amorphous InGaZnO_x (In/Ga/Zn molar ratio 2/2/1), Zn atom (bonded to 5 O at 1.97 to 2.18 Å), defect-free, melt-quenched sample 8; r2SCAN with semicore states (remark: such values missed their lab check; a learned potential made the glass); ⁶⁷Zn quadrupole coupling constant (C_Q): 22.6 MHz
the gas-phase reaction RhCp(C2H4)(CO) → RhCp(CO) + C2H4; a collision-limit estimate on CCSD(T)//PBE0-D3(BJ) (remark: not checked against measurements; a ground state's spin is unsure); maximum possible log10 k∞ at 200 °C, k∞ in s⁻¹: -4.0; maximum possible log10 k∞ at 300 °C, k∞ in s⁻¹: 0.0; maximum possible log10 k∞ at 400 °C, k∞ in s⁻¹: 2.7
cubic aluminum arsenide, Mg interstitial defect; r2SCAN meta-GGA (remark: the guest may have taken a host atom's site); QTAIM charge of the Mg atom with the defect in the 0 charge state: 1.58 e
cubic boron arsenide in F4̄3m, Ni replacing B; HSE06 hybrid DFT (remark: less sure for a partly filled d or f shell; this method missed its lab check); (+/0) thermodynamic transition level above the valence band edge: 0.14 eV; (+/0) thermodynamic transition level below the conduction band edge: 1.69 eV; (0/−) thermodynamic transition level above the valence band edge: 0.61 eV; (0/−) thermodynamic transition level below the conduction band edge: 1.21 eV
gas-phase protolytic ligand exchange between ScCl₃ and HN(CH₃)₂ forming Sc(N(CH₃)₂)Cl₂ and HCl; collision-limit rate theory on ωB97M-V//ωB97X-D3(BJ) (remark: this method missed its lab check on rates; no saddle was found, and the real rate may be far lower; the pair may be trapped as a complex); upper bound on log₁₀(k∞/k_coll) at 100 °C: -11.9; upper bound on log₁₀(k∞/k_coll) at 200 °C: -9.6; upper bound on log₁₀(k∞/k_coll) at 300 °C: -8.0; upper bound on log₁₀(k∞/k_coll) at 400 °C: -7.0
aqueous conversion of [B(C6H5O2)(OH)2] (trigonal planar, singlet, ligand bound by 1 phenolic O, protonated at phenolic O) to [B(C6H4O2)(OH)] (trigonal planar, singlet, ligand bound by 2 phenolic O), balanced by liquid water; ligand, in any protonation state: catecholate; r2SCAN-D4/SMD//B3LYP-D4 with no outer waters (remark: not checked against measurements); standard ΔG at 25 °C: -0.1 kJ mol⁻¹
amorphous InZnO_x (In/Zn = 1/3), Zn atom (neighbours O at 1.97, 2.02 and 2.07 Å; H at 1.66 Å; nearest metal Zn at 2.60 Å; 1.66 Å from the defect) at interstitial H (charge -1; as H on metal; nearest metals Zn at 1.7 Å, Zn at 1.7 Å, Zn at 2.9 Å, In at 2.9 Å and Zn at 3.1 Å); r2SCAN meta-GGA (remark: not checked against measurements; a learned potential made the glass; usually not the lowest form at this charge; without the cell's charged background, about 0.2 eV higher per unit of positive charge; with the core hole its sign may differ); initial-state ΔBE(Zn 1s) vs. the Zn mean in the defect-free film: 0.60 eV; initial-state zinc 1s core-electron binding energy minus that of the same atom without the defect: 0.38 eV
amorphous InGaZnO_x (In/Ga/Zn molar ratio 5/1/6), O atom (neighbours Zn at 1.91 Å (which has 4 O), In at 2.15 Å (5 O), In at 2.35 Å (6 O), In at 2.43 Å (6 O); 2.79 Å from the defect) at an O vacancy (charge +2; the missing O was bonded to 2 In and 2 Zn; nearest metals Zn at 1.9 Å, In at 2.2 Å, In at 2.3 Å, Zn at 2.6 Å and Ga at 3.2 Å), broadened by 1 eV, energy scale aligned to the experimental peak of ZnO; r2SCAN with half a core hole (remark: such values missed their lab check; a learned potential made the glass); O K-edge absorption onset at a cross section of 0.25 Mb: 530.86 eV; centre of gravity of the oxygen K-edge X-ray absorption spectrum over 528–548 eV: 538.23 eV; O K-edge NEXAFS peak position (1st of 4): 533.5 eV; O K-edge XAS peak position (peak 2 of 4): 536.6 eV; O K-edge XANES peak position (peak 3 of 4): 538.5 eV; position of the 4th of 4 absorption peaks at the O K edge: 545.9 eV
antiparallel bilayer of WSe2 in AbA BaB stacking, stacking order: bottom → top, anions: uppercase; optB86b-vdW (remark: not checked against measurements; sensitive to the choice of valence shells); vertical distance between the nearest atomic planes of adjacent layers: 3.188 angstrom
gas-phase dissociative ionization e⁻ + AsH(NMe2) → As(NMe2) + H⁺ + 2 e⁻; CCSD(T)//ωB97X-D3(BJ) (remark: not checked against measurements; a ground state's spin is unsure); minimum energy thermochemically required for the reaction at 0 K: 16.51 eV
near-interface Si vacancy in SiO₂/Si₀.₇₅Ge₀.₂₅(001) with the Si₀.₇₅Ge₀.₂₅ strained to match Si, 0.6 angstroms inside the Si₀.₇₅Ge₀.₂₅ from interface 2, at a site with 2 O and 2 Si bonds; TASK (remark: one site in one model; a metastable level in HSE06; includes a wider rearrangement of the stack; not converged with the cell's size; the same calculation in HSE06 missed its lab check); -1/-2 CTL relative to the Si₀.₇₅Ge₀.₂₅ VBM: 0.60 eV
AlMe3 adsorbed on GaN(0001), with three Cl for every four top Ga atoms, molecularly adsorbed at 0.95 per nm²; r2SCAN+rVV10 (remark: the slab has an unscreened polarization field; at best metastable, as a reacted form is lower in r2SCAN+rVV10; a bond of the surface opens); E_def,surf: 1.97 eV; adsorbate contribution to the deformation energy: 2.46 eV; ΔE_int of the deformed adsorbate and slab: -5.37 eV; dispersion component of the adsorption energy from the nonlocal correlation functional: -0.39 eV
w-aluminum nitride, Si replacing N, total magnetic moment 2 μB for q = +1 and 1 μB for q = 0; HSE06 hybrid DFT (remark: such values missed their lab check); Franck–Condon relaxation energy in charge state +1 after a vertical transition from charge state 0: 0.74 eV; SHR in charge state +1, from the geometry of charge state 0: 16; 1D effective phonon energy ħΩ, charge +1, +1/0 CCD: 39 meV; Franck–Condon relaxation energy in charge state 0 after a vertical transition from charge state +1: 0.80 eV; SHR in charge state 0, from the geometry of charge state +1: 15; 1D effective phonon energy ħΩ, charge 0, +1/0 CCD: 45 meV
gaseous PbOCl, name: chlorooxolead; ωB97M-V//ωB97X-D3(BJ) (remark: not checked against measurements); IP_vert: 10.29 eV; adiabatic ionization energy (rearranged cation): 8.33 eV; adiabatic electron affinity: 2.97 eV; E(neutral) − E(anion) at the anion's equilibrium geometry: 3.43 eV
the gas-phase reaction Hf(CH3O)(MeCp)2(CH3) + cyclo[NHSiH2NHSiH2] → Hf(NHSiH2NHSiH2CH3)(CH3O)(MeCp)2, second reactant: a molecular model of a silazane ring of two Si; surface modeled: silicon nitride; r2SCAN-D4//ωB97X-D3(BJ) (remark: not checked against measurements; a structure keeps a stray imaginary mode); ΔH_rxn at 298 K: -142.5 kJ mol⁻¹
reaction Ru(dmbd)(CO)3* → Ru(CO)3* + dmbd* on Ru(0001) precovered with 5.0 O per nm², 1.59 nm² cell, dmbd: 2,3-dimethylbutadiene; harmonic transition-state theory on RPBE//rev-vdW-DF2 (remark: the layer rearranges into a higher form than its reference, and a lower one may exist; a lower path may have been missed; only an estimate, as no saddle converged; may be too fast, as any rise to the separated fragments isn't counted; further bonds break past the saddle); log10 kf(200 °C) in s⁻¹: -15.6; log10 kf(300 °C) in s⁻¹: -10.7; log10 kf(400 °C) in s⁻¹: -7.3; log₁₀ of the reaction probability per gas-surface collision at 300 °C, without blocking by the layer: -29.5
In₂O₃ in the amorphous state, In atom (with a share of the trapped electrons; neighbours O at 2.14, 2.22, 2.23, 2.25 and 2.32 Å; nearest metal In at 2.94 Å; 2.48 Å from the defect) at interstitial H (charge -1; as a hydroxyl; nearest metals In at 2.5 Å, In at 2.5 Å, In at 2.6 Å, In at 2.8 Å and In at 2.8 Å); r2SCAN ΔSCF (remark: not checked against measurements; a learned potential made the glass; it may ionize in a larger cell; metals trap two of the electrons, and in HSE06 such forms are almost never as stable as charge +1; includes a lasting rearrangement of the glass; without the cell's charged background, about 0.2 eV higher per unit of positive charge); core-electron binding energy shift ΔCEBE of In 3d from the In mean in the defect-free film: -0.62 eV
bare (111)-oriented copper surface, C atom (bonded to H, O and C) of intact adsorbed MeCHO, surface concentration Γ = 1.14 nm⁻²; r2SCAN on r2SCAN+rVV10 geometries; ground-state QTAIM charge of C: 0.95 e; final-state partial charge on C from Bader analysis, including the charge of the core hole: -0.20 e; core-hole-induced increase in the adsorbate's Bader electron count (overestimates CT): 1.06
cubic zinc selenide, complex of a Se vacancy defect and a H interstitial defect, defect charge +1, point group C2v; r2SCAN meta-GGA; average H–Zn bond length (2 bonds of the defect H, 64-site supercell, single k-point): 1.781 angstrom; total spin magnetic moment: 0 μ_B
a 3-layer stack of WS2 in AbA BcB CaC stacking, sites lettered from the bottom, anions in capitals, doped by two symmetric gates, carriers at 300 K, atoms held fixed; rev-vdW-DF2 (remark: not checked against measurements); layer-resolved hole fraction (layer 1 from the bottom, nh = 3×10¹³ cm⁻²): 0.19; layer-resolved hole fraction (layer 2 from the bottom, nh = 3×10¹³ cm⁻²): 0.51; layer-resolved hole fraction (layer 3 from the bottom, nh = 3×10¹³ cm⁻²): 0.30; layer-resolved hole fraction (layer 1 from the bottom, nh = 1×10¹³ cm⁻²): 0.17; layer-resolved hole fraction (layer 2 from the bottom, nh = 1×10¹³ cm⁻²): 0.55; layer-resolved hole fraction (layer 3 from the bottom, nh = 1×10¹³ cm⁻²): 0.28
Zn_Al substitution at the Σ3 (112)[11̄0] STGB in CsCl-type NiAl, 4.98 solute atoms/nm²; PBEsol + Landauer transport (remark: the same calculation in r2SCAN missed its lab check on pure metals' clean boundaries; may not be converged); ΔγGB (specific resistance change from the clean GB): 0.052 fΩ m²; area-specific resistance: 0.332 fΩ m²; mean probability of electron backscattering at the interface: 25.9 %; Landauer G/A: 0.7780 ×10¹⁵ S/m²
amorphous In-Ga-Zn oxide (In:Ga:Zn = 1:3:2), O atom (bonded to 4 Zn; 2.43 Å from the defect) at an O vacancy (charge 0; the missing O was bonded to 1 In, 1 Ga and 2 Zn; nearest metals Ga at 1.5 Å, Zn at 1.5 Å, Zn at 2.3 Å, In at 2.7 Å and Ga at 3.4 Å); HSE06 on r2SCAN geometries (remark: such values missed their lab check; a learned potential made the glass); C_Q (e²qQ/h) of ¹⁷O: 2.91 MHz
bare Mo(110) as against amorphous SiO₂ with 4.1 × 10¹⁴ OH/cm², initial uptake of tricarbonyl(cycloheptatriene)molybdenum after the inhibitor pyridine (100 Pa; a full layer wherever it stays), p_precursor = 10 Pa; transition-state theory on r2SCAN+rVV10 (no better than guessing on published processes) (remark: this method missed its lab check on sticking probabilities; first steps on ideal surfaces, not a film's selectivity; one patch of a glass that a learned potential made; the slab has a lower form; this approach missed its lab check on selectivity; uptake on Mo(110) is rough; uptake on SiO2 may be too low); log10 of the Mo(110)/SiO₂ uptake rate ratio at 150 °C: -29.3
hydroxylated (101) face of α-cristobalite (SiO₂) bearing 4.9 Q³ silanols per nm², etch step (*O)3Si(OCH3) + HF(g) → (*O)2SiF(OCH3) + *OH (HF breaking the Si-O back bond), computational cell spanning 1.63 nm² in the surface plane; HSE06-D3(BJ)//r2SCAN+rVV10 with a CCSD(T) cluster correction (remark: not checked against measurements); adsorption energy E_ads before reaction (negative = exothermic): -0.66 eV; reaction energy from separated reactants to product: 0.39 eV
the gas-phase dissociative ionization e⁻ + SnMe3(OMe) → SnMe3⁺ + OCH3 + 2 e⁻; ωB97M-V//ωB97X-D3(BJ) (remark: not checked against measurements); minimum energy thermochemically required for the reaction at 0 K: 9.77 eV
gaseous Pd(CO)2⁻, doublet, anion of: dicarbonylpalladium; ωB97X-D3(BJ); Hirshfeld charge on Pd: 0.03 e; Hirshfeld charge per carbonyl ligand: -0.52 e; Pd Hirshfeld spin population: 0.10; Hirshfeld spin population per carbonyl ligand: 0.45
the aqueous conversion of [TaO(H3SiO4)(OH)3(H2O)]⁻ (octahedral, singlet, ligand bound by 1 O, protonated at O ×3) to [Ta(H3SiO4)(OH)5]⁻ (octahedral, singlet, ligand bound by 1 O, protonated at O ×3), balanced by liquid water; ligand, in any protonation state: silicate; ωB97M-V/SMD//B3LYP-D4 with 12 explicit outer waters and a learned potential's vibrations (remark: not checked against measurements; unsure by about 10 kJ/mol); standard ΔG at 25 °C: 1.0 kJ mol⁻¹
the Σ13 (431)[-111] symmetric tilt grain boundary in bcc Mo; DFT (PBEsol) (remark: the same calculation in r2SCAN missed its lab check); σGB (grain boundary energy): 1.898 J m⁻²
cubic zirconium nitride, interstitial C (Cᵢ) diffusion, path: the lowest for long-range travel; r2SCAN meta-GGA (remark: not checked against measurements); lowest principal component of the activation elastic dipole tensor, transition state minus the orientation average of the ground state (positive if the crystal expands): -1.7 eV; middle principal value of the elastic dipole difference between the transition state and the orientational average of the ground state, positive for expansion: 2.8 eV; largest principal value of the saddle-point elastic dipole tensor relative to the orientationally averaged ground-state dipole tensor (positive for lattice expansion): 2.8 eV
damiaoite (PtIn₂), relaxed using the r2SCAN functional; PBEsol + Boltzmann transport with a constant mean free path (remark: the same calculation in r2SCAN missed its lab check); Hall carrier density at 295 K from the absolute value of the average Hall coefficient: 9.78 ×10²² cm⁻³; Hall mobility per nm of mean free path at 295 K: 0.672 cm2/V·s
the reactant complex of the gas-phase abstraction Ir(EtCp)(chd) + H → Ir(cyclo[C(CH2CH2)CHCHCHCH])(chd) + H2, doublet; chd: 1,3-cyclohexadiene; ωB97X-D3(BJ); S − S(separated reactants) at 298 K and 1 bar: -68.7 J/(mol K); Hirshfeld group charge Q of the atoms originating from the first reactant: -0.02 e; spin density summed over the first reactant's atoms: 0.05
H-covered Si(001)-2×1, band of the Si-H stretch of SiH2 bonded to two Si (the higher in wavenumber of 2 such; one mode per cell) at the reacting site before the step H* + H* → H2(g) (with both atoms from the first of two neighbouring top atoms that aren't dimerised (SiH-H and GeH-H); each site atom also has an outer H), 2.4 nm² cell; r2SCAN+rVV10; average length of the stretching bonds: 1.486 angstrom; Cartesian spring constant between the bonded atoms along the internuclear axis: 16.4 eV/Å²